Simulation summary

With HSE06 with spin-orbit coupling where it matters, over all directions, we obtain for LaAgO2 (R-3m) a CBM effective mass of 0.73 m_0. With r²SCAN+rVV10, we obtain for GaVI2Br (Cmcm) a CBM effective mass of 1.82 m_0.